DFT results

At the optB88-vdW level, IrCs₂Br₅ [P4/mmm] shows a calculated energy band gap of 0.00 eV.

According to DFT-PBEsol, GaAl₂Ir₂La₂ [C2/m] has a calculated energy band gap of 0.00 eV.

According to DFT-HSE06, KHfO3 [C2/c] has a calculated energy band gap of 5.52 eV.

According to DFT-HSE06, the (100) face of CuThAsO [P4/nmm] (slab thickness = 7.9 Å) has a calculated energy band gap of 0.45 eV.